| formula | symmetry | system | functional | remark | result |
|---|---|---|---|---|---|
| gas-phase dissociation InMe2(CF3) → InMe2 + CF3 | - | - | CCSD(T)//ωB97X-D3(BJ) | not checked against measurements | bond dissociation energy at 0 K 2.85 eV |
| gaseous Ta(NtBu)(NMe2)3 | - | name: (tert-butylimido)tris(dimethylamido)tantalum | ωB97X-D3(BJ) | - | distance from the Ta centre to the nearest ligand N atom 1.771 Å; maximum Ta–N distance (central atom to ligand) 2.004 Å; smallest ∠(N–Ta–N) 109 deg; maximum N-Ta-N angle 110 deg |
| amorphous TiO2 with 4.1 OH per nm², carrying the product of O-H* + MoF6 → O-MoF5* + HF (with that O pulled off the surface in the product's settled form) | - | H2 adsorbed, 1.46 nm² cell | optB88-vdW//r2SCAN+rVV10 | not checked against measurements; one patch of a glass that a learned potential made; the precursor's own reaction is doubtful; the reference surface relaxed to a lower form | adsorption energy of the intact molecule, negative when bound -0.03 eV |
| adsorbed Cl atom on Si-precovered Mo(110), Si precoverage 14.3 × 10¹⁴ cm⁻² | - | 1.12 nm² cell | r2SCAN+rVV10//rev-vdW-DF2 | the same calculation in rev-vdW-DF2 missed its lab check on clean surfaces | adsorption energy ΔE_ads (exothermic negative) -3.46 eV; shift in adsorption energy vs. the clean surface (positive if weaker) 1.11 eV |
| clean W(110) | - | MoOF4 adsorbed on a full inhibitor layer of acetylacetone (enol) (bound by Hacac → C5H7O2* + ½ H2; 2.7 per nm²), less one molecule per cell,, 1.48 nm² cell | transition-state theory on rev-vdW-DF2//r2SCAN+rVV10 | not checked against measurements; its electronic state is in doubt; with estimated vibrations | Arrhenius activation energy of molecular desorption at 400 °C 3.90 eV; log10(k_des/s⁻¹) for molecular desorption at 250 °C -19.1; log10(k_des/s⁻¹) for molecular desorption at 400 °C -10.7; log10(k_des/s⁻¹) for molecular desorption at 550 °C -5.4 |
| O-covered Ir(111) (0.25 ML, fcc sites, 2×2) | - | O atom (bonded to C; one of 4 alike) of intact adsorbed Mo(CO)6, coverage 0.98 per nm² | r2SCAN on r2SCAN+rVV10 geometries | partly dissociated, with a bond stretched by over 18%; at best metastable, as a reacted form is lower; a bond of the surface opens | initial-state Bader charge of O (no core hole) -1.13 e; QTAIM charge of O in the presence of the core hole, including the hole's charge -0.72 e; increase in the adsorbate's Bader electron population with the core hole (an overestimate of the charge transfer) 0.80; initial-state O 1s CLS range over like atoms (max − min) 0.39 eV |
| the reaction CNH2* → CNH* + H* on Al-terminated γ-TiAl(110) | - | - | r2SCAN+rVV10//rev-vdW-DF2 | not checked against measurements; the slab's lower magnetic state isn't used | energy change of the surface reaction, each species adsorbed on its own -0.33 eV |
| Rh | #225 | Rh-site Cu impurity at the 60° dislocation (b = 1/2⟨110⟩), Burgers vector 1/2⟨110⟩, line along ⟨110⟩, glide plane (111), one defect per 8.0 Å of line | r2SCAN on PBEsol geometries | this method missed its lab check in other metals | binding energy to the dislocation (positive = attractive) 0.36 eV |
| Si₂N₂O (amorphous surface, NH₂: 1.7 nm⁻², OH: 3.4 nm⁻², NH: 3.4 nm⁻²) | - | band of the symmetric Si-N stretch of NH bonded to two Si (one mode per cell), 1.2 nm² cell | rev-vdW-DF2 | not checked against measurements; one small patch, and a learned potential made the glass; less sure, as it couples to atoms that were held | infrared band strength per cell for out-of-plane polarisation 9.2 km/mol |
| amorphous indium gallium zinc oxide with an atomic ratio of In:Ga:Zn = 5:1:6 | - | O atom (of a hydroxyl; neighbours Zn at 2.06 Å (which has 4 O), Zn at 2.11 Å (4 O), In at 2.25 Å (6 O); H at 1.001 Å; 1.0 Å from the defect) at interstitial H (charge +1; as a hydroxyl; nearest metals Zn at 2.4 Å, Zn at 2.5 Å, In at 2.5 Å, Zn at 2.5 Å and Ga at 2.6 Å) | DFT (r2SCAN) | such values missed their lab check; a learned potential made the glass | ¹⁷O quadrupolar coupling constant C_Q 4.53 MHz; quadrupolar asymmetry parameter η_Q 0.66 |
| the gas-phase reaction TeMe(OSiMe3) → TeMe + OSiMe3 | - | - | a collision-limit estimate on CCSD(T)//PBE0-D3(BJ) | not checked against measurements; spin-orbit coupling is treated only roughly | upper-limit estimate of log10(k_∞ / s⁻¹) at T = 200 °C -12.0; upper-limit estimate of log10(k_∞ / s⁻¹) at T = 300 °C -6.7; upper-limit estimate of log10(k_∞ / s⁻¹) at T = 400 °C -2.9 |
| InAs | #216 | full screw dislocation, Burgers vector 1/2⟨110⟩, line along ⟨110⟩, core structure: shuffle set, in the middle of a six-membered ring, dipole array with cores 21 Å apart | LAK on r2SCAN geometries | the same calculation in r2SCAN missed its lab check; the cell has little or no gap, so it may not be converged; the lowest core is split in two, so its energy depends on the cell | dislocation core energy difference from the r2SCAN lowest-energy core reconstruction 0.016 eV/Å |
| gas-phase dissociation AlEtCl → AlCl + C2H5 | - | - | CCSD(T)//ωB97X-D3(BJ) | not checked against measurements | bond dissociation energy at 0 K 1.20 eV |
| amorphous In-Ga oxide (In:Ga = 1:2) | - | O atom (bonded to 2 In and 2 Ga; 2.61 Å from the defect) at interstitial H (charge -1; as H on metal; nearest metals Ga at 1.8 Å, In at 1.9 Å, In at 2.7 Å, Ga at 2.9 Å and Ga at 3.4 Å) | DFT (r2SCAN) | not checked against measurements; a learned potential made the glass; usually not the lowest form at this charge; without the cell's charged background, about 0.2 eV higher per unit of positive charge; with the core hole its sign may differ | ΔE_B(O 1s, initial state) with respect to the pristine-film O average 0.11 eV; ΔE_B(O 1s, initial state) with respect to the same site in the defect-free cell -0.09 eV |
| Si(OH)₃-CH₃ + H₂O₂ reaction in water (Si–C bond oxidation, low-k OSG cluster model) | - | 3 further explicit waters, etchant at 1 mol/L, multistep oxidation | ωB97M-V/SMD//B3LYP-D4 | this method missed its lab check; the change with temperature is unreliable; probably too high, as this functional overestimates saddles with a long O-O bond | free energy of activation ΔG_act (80 °C, max. rise from reactants or any prior minimum) 185.3 kJ/mol; common logarithm of the transition-state theory (TST) rate per bond per second in 1 molar etchant at 80 °C -14.5 |
| LuPtP | #187 | r2SCAN structure | LAK + Boltzmann transport with a constant mean free path | not checked against measurements; the lattice has imaginary phonons at 295 K in one or more functionals | transverse orbital magnetoresistance Δρ/ρ at Bλ = 100 T nm (averaged over three axes) 0.21 %; transverse orbital magnetoresistance Δρ/ρ at Bλ = 1000 T nm (averaged over three axes) 12 %; three-axis-averaged longitudinal orbital magnetoresistance at Bλ = 100 T·nm 0.033 %; three-axis-averaged longitudinal orbital magnetoresistance at Bλ = 1000 T·nm 2.0 % |
| gas-phase reaction Al(Me-amd)(CH3)2 → AlH(CH3)2 + CH3NC(CH3)NCH2 | - | Me-amd: N,N'-dimethylacetamidinate | RPBE//PBE0-D3(BJ) | the same calculation in ωB97M-V missed its lab check | enthalpy change for the reaction at 298 K 264.5 kJ/mol |
| neutral Cd atom interacting with a neutral Cs atom in vacuum | - | lowest electronic state found, relative to the separate atoms | scalar-relativistic ωB97M-V | not checked against measurements | E_int at R = 2.4 Å 2.839 eV; E_int at R = 2.6 Å 1.711 eV; E_int at R = 2.8 Å 1.065 eV; E_int at R = 3 Å 0.655 eV; E_int at R = 3.25 Å 0.283 eV; E_int at R = 3.5 Å 0.084 eV |
| gas-phase reaction SnH3(nPr) → SnH2 + C3H8 | - | - | PBE0-D3(BJ) | - | modulus of the imaginary harmonic frequency of the transition structure 1102 cm-1; length of the Sn-H bond being cleaved at the first-order saddle point 1.699 Å; length of the Sn-C bond being cleaved at the first-order saddle point 2.512 Å; transition-state C-H bond length (bond being formed) 1.808 Å |
| Sb-doped 3C-SiC (F-43m) with 6.25% of the C sites substituted (3.0×10²¹ cm⁻³) | - | periodic array of neutral dopants, at the undoped r2SCAN lattice, no spin-orbit coupling | TASK on r2SCAN geometries | the same calculation in HSE06 missed its lab check | optical mass m_opt of the unperturbed host bands filled to the same electron concentration 0.385 m_0; rigid-band unscreened plasma energy of the pristine host at equal electron density 3.29 eV |
| the gas-phase reaction IrCp(CO)(PH3) → IrCp(PH3) + CO | - | - | r2SCAN-D4//PBE0-D3(BJ) | not checked against measurements; a species has a lower, rearranged form | BDE at 298 K 311.1 kJ/mol |
| H₂S on fluorinated r-SnO₂(110) with terminal and bridging F densities of 4.7 and 4.7 nm⁻² | - | coverage 0.78 per nm², intact | ωB97M-V//r2SCAN+rVV10 | not checked against measurements; depends on the slab's thickness | adsorbate binding energy E_b (more negative = stronger binding) -0.32 eV |
| amorphous In-Zn oxide (In:Zn = 1:1) | - | O atom (neighbours Zn at 1.92 Å (which has 4 O), Zn at 2.02 Å (4 O), In at 2.13 Å (6 O), Zn at 2.45 Å (5 O); 2.28 Å from the defect) at an O vacancy (charge 0; the missing O was bonded to 1 In and 3 Zn; nearest metals In at 1.5 Å, Zn at 1.7 Å, Zn at 2.4 Å, Zn at 2.4 Å and In at 3.4 Å), 1 eV broadening, energy scale calibrated to ZnO's measured peak | LAK with a full core hole on r2SCAN geometries | such values missed their lab check; a learned potential made the glass | E_onset (O K-edge, σ = 0.25 Mb) 531.39 eV; normalized first moment of the O K-edge XAS spectrum over 528–548 eV 538.28 eV; photon energy of the 1st of 3 absorption maxima at the oxygen K edge 533.4 eV; O K-edge absorption peak energy (2nd of 3 peaks) 537.4 eV; hν at O K-edge XAS peak 3 of 3 545.7 eV |
| H₂/β-Si₃N₄(0001) with 6.0 OH and 6.0 NH per nm² | - | coverage 0.67 per nm², intact | r2SCAN+rVV10 | the surface is metastable, as it has a lower form | smallest interatomic distance between non-bonded adsorbate H and surface O atoms 2.65 Å; largest H-H bond length change, adsorbed minus free molecule 0.003 Å |